At the LDA level, the (100) surface of Cs2Rb2OAt2 (I4/mmm) (14.2 Å film) shows an ionization energy of 2.90 eV.
According to r2SCAN, a slab model of the (010) surface of Sr2Zn3O5 (about 8 Å thick, orientation given in the ordered crystal's axes, with mercury in place of the outermost zinc) has an ionization energy of 4.59 eV.